First-principles data

low-cristobalite SiO$_2$(101) (single-silanol coverage: 4.9 nm⁻²), band of the symmetric C-H stretch of CH3 bonded to Si (3 modes per cell) at the reacting site before the step O-SiMe3* + GaMe3 → O-GaMe2* + SiMe4 (earlier: SiMe3(NMe2) binds at O-H and loses NMe2 as HNMe2), cell area 1.6 nm²; rev-vdW-DF2 (remark: such values missed their lab check in r2SCAN+rVV10); intensity-weighted centroid of the harmonic frequencies: 2931 cm^-1